First-principles data

Within hybrid DFT (HSE06), tetragonal Ru2Cu3 [I4/mmm, #139] is found to have a heat of formation of 0.3 eV/atom.

tetragonal Pd4CuSi3 [P4/mmm, #123] was studied in r2SCAN+SOC, where its heat of formation equals -0.3 eV/atom.

tetragonal Hf2RhAg3 [P4mm, #99] was studied in r2SCAN-L, where its heat of formation equals -0.2 eV/atom.

monoclinic Zr2SnPtSe4Te4 [Cm, #8] was studied in DFT (r2SCAN) (remark: doubtful: it includes the strain energy of another functional's geometry), where its heat of formation equals -0.8 eV/atom.

monoclinic InGaS2 [P21/m, #11] was studied in r2SCAN+D3(BJ) (remark: doubtful: it includes the strain energy of another functional's geometry), where its heat of formation equals -0.6 eV/atom.

Within DFT (r2SCAN), CsCdAs [P4/nmm] is found to have a heat of formation of -0.5 eV/atom.

orthorhombic Sc2Cu3RhSi4 [C222, #21] was studied in DFT (r2SCAN), where its heat of formation equals -0.7 eV/atom.

tetragonal Rb2TeO2F4 [I4/m, #87] was studied in DFT (LDA), where its heat of formation equals -2.3 eV/atom.

trigonal Ga2AlAs3 [P-3m1, #164] was studied in hybrid DFT (HSE06) (remark: doubtful: it includes the strain energy of another functional's geometry), where its heat of formation equals -0.1 eV/atom.

monoclinic SrPb2Br5Cl [Cm, #8] was studied in PET-OMat-S (machine-learned potential), where its heat of formation equals -1.5 eV/atom.

Within DFT (PBEsol), cubic Be4Se3O [P-43m, #215] is found to have a heat of formation of -1.1 eV/atom.

L12 AuNi3 was studied in DFT (PBEsol), where its heat of formation equals 0.1 eV/atom.